Simulation summary

LaSe2 (space group Pma2), As substituting for Se (site 4 of 4), 1 in 16 by PBEsol (remark: doubtful) => total magnetic moment per cell 0.251 μ_B, largest local spin magnetic moment μ<sub>spin</sub> 0.037 μ_B